Computed values

Formula; Space group; Case; Functional; Remark; E_form [eV]
tetragonal SrLaRu2Ge2; No. 99; neutral point defect V_Ru, 24-atom cell, from the pure elements; DFT-LDA; doubtful: it includes the strain energy of another functional's geometry; 1.2